With DFT-r2SCAN, we obtain for Zn2SrBa (R3m) a density of states within about 0.4 eV of the Fermi level of 0.932 states/eV per atom.

With DFT-HSE06, we obtain for HfTiIr2Co2Zn2 (P-4m2) a density of states within about 0.4 eV of the Fermi level of 0.134 states/eV per atom.

With DFT (LDA), we obtain for Si4CSn2Ge (Cm) a density of states within about 0.4 eV of the Fermi level of 0.190 states/eV per atom.

With MN12-L, we obtain for a neutral Si-on-C antisite in GeSiC (P-3m1) (24-atom cell) a density of states within about 0.4 eV of the Fermi level of 0.082 states/eV per atom.